DFT results

When the aqueous etch step in which the Si-O bond of the Sn-silicate cluster SiF₃-OSn(OH)₃ is acid-hydrolyzed with H₃O⁺ (3 further explicit waters, etchant at 1 mol/L, associative path) is calculated with LC-ωPBE-D3(BJ)/SMD//B3LYP-D4 (remark: this method missed its lab check; a structure keeps a stray imaginary mode; includes the metal's uptake of water; the metal may hold too few waters; forms with a further bridge, which can be much lower, were left out), the Gibbs energy of the second transition state relative to the separated reactants (2 H transfers, 25 °C) is 8.8 kJ/mol.